{"formula": "Ga-Zn-O in the amorphous phase (Ga:Zn at. ratio 1:5)", "case": "O atom (neighbours Zn at 1.96 Å (which has 4 O), Zn at 1.97 Å (4 O), Zn at 2.04 Å (4 O), Zn at 2.05 Å (4 O)), quenched structure 6, no defects", "xc": "HSE06 ΔSCF on r²SCAN geometries", "remark": "not checked against measurements; a learned potential made the glass", "O 1s binding energy relative to the average for oxygen in the defect-free film [eV]": 0.45}
{"formula": "amorphous In-Ga-Zn oxide (In:Ga:Zn = 4:1:1)", "case": "O atom (neighbours In at 2.13 Å (which has 6 O), In at 2.27 Å (6 O), In at 2.28 Å (6 O), In at 2.35 Å (6 O)), defect-free, quenched sample 5", "xc": "r²SCAN ΔSCF", "remark": "not checked against measurements; a learned potential made the glass", "O 1s binding energy relative to the average for oxygen in the defect-free film [eV]": -0.01}
{"formula": "amorphous Al2O3 film on amorphous In3GaZn2O8", "case": "O atom (bonded to 1 S at 1.61 Å, 1 Al at 1.93 Å and 1 In at 2.35 Å; bonded to the added S; 1.8 Å into the amorphous In3GaZn2O8 from the interface) at an O vacancy with added S (charge +6; 1.1 Å into the amorphous In3GaZn2O8 from the interface) in a stack", "xc": "HSE06 ΔSCF", "remark": "atoms' shifts narrowly missed their lab check; one small model of the interface; includes a wider rearrangement of the stack; an unsure alignment; atoms move off their sites; the passivant doesn't stay bonded at the defect", "O 1s core-electron binding energy shift (ΔCEBE), zeroed at the interior average of the amorphous In3GaZn2O8 film without the defect [eV]": 4.69}
{"formula": "amino-functionalized (001) facet of monoclinic-phase HfO2, carrying 3.8 NH2 bridges and 3.8 OH bridges per nm²", "case": "O atom (in C5HF6O2; bonded to C, and to Hf of the surface) of reacted hexafluoroacetylacetone (enol) (split into C5HF6O2 (on Hf) and H (on O)), surface coverage 0.95 nm⁻²", "xc": "PBEsol ΔSCF on r²SCAN+rVV10 geometries", "remark": "not checked against measurements; the surface is metastable, as it has a lower form; other products may be lower", "ΔE_B(O 1s) vs. O bonded to C in gas-phase Hhfac [eV]": -2.54}
{"formula": "amorphous Al2O3 film on amorphous InGaZn4O7", "case": "O atom (bonded to 3 Al at 1.78 to 1.85 Å; 5.7 Å from the defect's centre; 2.4 Å into the amorphous Al2O3 from the interface) at interstitial O (charge -2; 0.3 Å into the amorphous Al2O3 from the interface) in a stack", "xc": "PBEsol ΔSCF on HSE06 geometries", "remark": "atoms' shifts narrowly missed their lab check; one small model of the interface; includes a wider rearrangement of the stack; atoms move off their sites", "O 1s binding energy shift with respect to the same atom without the defect [eV]": -0.34, "O 1s binding-energy shift excluding final-state screening, vs. the same atom with no defect [eV]": -0.43, "final-state contribution to the O 1s core-level shift relative to the same atom without the defect [eV]": 0.09}
{"formula": "a-In–Ga–Zn–O with cation ratio In:Ga:Zn = 1:3:6", "case": "O atom (of those within 4 Å) whose 1s level changes most at interstitial H (charge -1)", "xc": "HSE06 ΔSCF on r²SCAN geometries", "remark": "not checked against measurements; a learned potential made the glass; without the cell's charged background, about 0.2 eV higher per unit of positive charge; some sites include a lasting rearrangement of the glass; most sites probably have a lower form", "mean O 1s core-level binding-energy shift over 32 sites (relative to the O mean in the defect-free film) [eV]": -0.27, "O 1s BE shift vs. the defect-free film's O mean (lowest of 32 sites) [eV]": -0.99, "O 1s BE shift vs. the defect-free film's O mean (highest of 32 sites) [eV]": 0.80, "chemical shift of the O 1s binding energy with respect to its average in the defect-free film, averaged over the 5 O atoms bound to 2 Ga and 1 Zn [eV]": -0.08, "chemical shift of the O 1s binding energy with respect to its average in the defect-free film, averaged over the 9 O atoms bound to 1 Ga and 2 Zn [eV]": -0.49, "chemical shift of the O 1s binding energy with respect to its average in the defect-free film, averaged over the 7 O atoms bound to 1 Ga and 3 Zn [eV]": 0.01}
{"formula": "SiO2 on Si(001)", "case": "O atom (bonded to 2 Si at 1.63 Å with an angle of 144°; 3.1 Å from the defect's centre; 1.0 Å into the Si from the interface) at a Si dangling bond (backed by three Si, a model of the Pb1 centre) with B in place of the Si (charge -1; spin moment 1 μB; 1.0 Å into the Si from the interface) in a stack", "xc": "r²SCAN ΔSCF on HSE06 geometries", "remark": "atoms' shifts narrowly missed their lab check; one small model of the interface; the mean of any spin-split line; includes this model's interface dipole", "O 1s core-electron binding energy shift (ΔCEBE), zeroed at the interior average of the amorphous SiO2 film without the defect [eV]": -2.26}
{"formula": "hexagonal La2O3", "sg": "P-3m1, #164", "case": "(O(i)–Hf(La)) defect complex, charge -1, atom: O with 1 Hf at 2.03 Å and 3 La at 2.49 to 2.58 Å, 2.0 Å from the defect", "xc": "HSE06 ΔSCF on r²SCAN geometries", "remark": "such values missed their lab check", "ΔE_B(O 1s) relative to the same site in the perfect lattice [eV]": 0.42, "ΔE_B(O 1s) relative to the perfect-crystal O site average [eV]": 0.55}
{"formula": "SiO2 on Si0.75Ge0.25(110) pseudomorphic to Si", "case": "O atom (bonded to 2 Si at 1.61 Å with an angle of 140°; 3.8 Å from the defect's centre; 3.5 Å into the amorphous SiO2 from the interface) at a Si dangling bond (backed by three Si, a centre of the Pb family) with added F (charge 0; 0.3 Å into the Si0.75Ge0.25 from the interface) in a stack", "xc": "PBEsol ΔSCF on HSE06 geometries", "remark": "atoms' shifts narrowly missed their lab check; one small model of the interface", "O 1s core-electron binding energy shift (ΔCEBE), zeroed at the interior average of the amorphous SiO2 film without the defect [eV]": -0.22, "initial-state part of ΔE_B(O 1s) w.r.t. the mean E_B of interior sites in amorphous SiO2 with the defect absent [eV]": -0.25, "O 1s final-state shift, referenced to the mean peak position in the interior of the pristine amorphous SiO2 [eV]": 0.03}
{"formula": "W(110)/a-Al2O3/W(110) MIM structure with 6.2 added oxygen atoms per nm²", "case": "O atom (bonded to 3 Al at 1.78 to 1.92 Å; 2.5 Å from the defect's centre; 3.7 Å into the amorphous Al2O3 from the electrode's outer plane) at an O vacancy (1.4 Å outside the electrode's outer plane) in a stack", "xc": "PBEsol ΔSCF on r²SCAN geometries", "remark": "atoms' shifts narrowly missed their lab check; one small model of the interface; the stack has a lower, rebuilt form; the shift's zero is unsure by a few tenths of an eV", "O 1s core-level shift relative to the mean binding energy 3 to 5.5 Å from the metal in defect-free amorphous Al2O3 [eV]": -0.05, "initial-state binding-energy shift ΔE_init of O 1s w.r.t. the site average in pristine a-Al2O3 at a distance of 3 to 5.5 Å from the metal [eV]": 0.23, "final-state contribution to the O 1s core-level shift relative to the average line 3 to 5.5 Å from the metal in defect-free amorphous Al2O3 [eV]": -0.28}
{"formula": "bixbyite Sc2O3", "case": "(V(O)–Zr(Sc)) defect complex, charge +1, on the Sc site with 6 O at 2.08 to 2.16 Å, atom: O with 1 Zr at 2.09 Å and 3 Sc at 2.12 to 2.18 Å, 2.1 Å from the defect", "xc": "HSE06 ΔSCF on r²SCAN geometries", "remark": "such values missed their lab check", "ΔE_B(O 1s) relative to the perfect crystal [eV]": 0.53}
{"formula": "amorphous ZrO2 on amorphous Al2O3", "case": "O atom (bonded to 1 Al at 1.96 Å and 2 Zr at 1.99 to 2.13 Å; 2.3 Å from the defect's centre; 0.9 Å into the amorphous ZrO2 from the interface) at an O vacancy (charge 0; 1.1 Å into the amorphous Al2O3 from the interface) in a stack", "xc": "r²SCAN ΔSCF on HSE06 geometries", "remark": "atoms' shifts narrowly missed their lab check; one small model of the interface", "O 1s binding energy shift with respect to the same atom without the defect [eV]": 0.14}